First-principles data

Calculations on a pair made of Al-site Zr and O-site N (ZrAl–NO) in corundum (alumina) (charge 0, atom: Al with 1 N at 1.84 Å and 5 O at 1.86 to 2.01 Å, 1.8 Å from the defect) with r2SCAN yield a net Bader charge on Al in the ground state of 2.50 e and a shift in the QTAIM atomic charge of Al from its value in the defect-free crystal of -0.01 e.